Simulation summary

Crystal	Symmetry	System	Theory	Computed energy gap [eV]
cubic Al1 Co1 Ir1 Ti1	No. 216	under 4 GPa	r²SCAN	0.00